DFT results

Compound; Symmetry; System; Method; Remark; Result
B₆N₅P; No. 187; -; GFN1-xTB (tight binding); -; lowest optical phonon at the zone centre (negative if imaginary) -875.1 cm⁻¹
Ti2W2AlC3; P3m1; +2% uniaxial strain along [0001]; DFT-r2SCAN; -; "density of states within about 0.4 eV of the Fermi level 0.284 states/eV per atom; energy relative to the unstrained cell 4.629 meV/atom; uniaxial stress, positive in tension 6.360 GPa"
Bi₂RuAlO₆; No. 123; -; DFT-PBE; doubtful: it includes the strain energy of another functional's geometry; formation energy -1.4 eV/atom
Ag₃Bi₂SbS₆; No. 164; -; PET-OMat-S (machine-learned potential); -; volume 22 Å³/atom